| Crystal | Space group | System | Method | Calculated band gap [eV] | measured |
|---|---|---|---|---|---|
| Co2RhAl3 | Cmmm, No. 65 | at the lattice parameters of Ru2RhAl3 | HISS+SOC | 0.0 | - |
| ZrTi3C2S2 | P3m1 | - | HSE12s | 0.0 | - |
| In2Al2P3As | P3m1, No. 156 | - | r2SCAN meta-GGA | 1.4 | - |
| LaTlSSe | R3m, No. 160 | - | HSE06 hybrid DFT | 2.5 | - |
| stannite Cu2ZnGeTe4 | - | - | HSE06 hybrid DFT | 0.5 | - |
| MgZnSi2O6 | I222 | - | HSE12s | 6.2 | - |
| HfZrTi2N4 | Pmm2, No. 25 | - | HSE06 hybrid DFT | 0.0 | - |
| Cd2ZnSTe2 | Imm2, No. 44 | - | DFT-LDA | 0.5 | - |
| SrPd | R-3m, No. 166 | - | HSE06 hybrid DFT | 0.0 | - |
| zirconium germanate | Cmmm, No. 65 | - | GW (G₀W₀@r2SCAN) | 3.3 | - |
| Mg3BeH4F4 | C2, No. 5 | - | r2SCAN0 | 7.7 | - |
| Ba3SrO4 | Pm-3m | - | GGA-PBEsol | 2.0 | - |
| GaAg3 | P-6m2, No. 187 | - | GGA-PBEsol | 0.0 | - |
| Ti3Ta3Al2C4 | P3m1, No. 156 | - | HSE06 hybrid DFT | 0.0 | - |
| titanium(IV) nitride | C2/m, No. 12 | - | GGA-PBEsol | 0.2 | Ti3N4 (phase not stated): optical gap 0.93 eV |
| FeAuF6 | R-3, No. 148 | (10-10) in-plane biaxial strain of -1.6% | N12-SX | 2.4 | - |
| La6BiAsO12 | R-3, No. 148 | - | DD-RSH-CAM | 4.1 | - |
| Ge13C | I-4m2, No. 119 | (001) in-plane biaxial strain of +2% | r2SCAN meta-GGA | 0.0 | - |
| Mg4AuGa | I422, No. 97 | - | HSE06 hybrid DFT | 0.0 | - |
| Mg2CdZnTe4 | P-4m2, No. 115 | 6 GPa | HSE06 hybrid DFT | 2.8 | - |
| Ca2FeCo3Si2P2 | C2, No. 5 | (001) in-plane biaxial strain of -2.4% | LAK | 0.0 | - |
| ScRhPt2 | P4/mmm | on the lattice of ScRhAu2 | GGA-PBEsol | 0.0 | - |
| YScAlN3 | P3m1, No. 156 | -1.6% strain applied along the [1-100] axis | SCAN0 | 2.3 | - |
| Sr2AuO2Br | R-3m, No. 166 | - | HSE06 hybrid DFT | 3.9 | - |